{"formula": "Cs1 I2 K1 O6", "sg": "Pm", "xc": "HSE06 hybrid DFT", "remark": "doubtful: it includes the strain energy of another functional's geometry", "mixing energy relative to CsIO3 and KIO3 in the Pmn21 structure [meV per atom]": 7.015}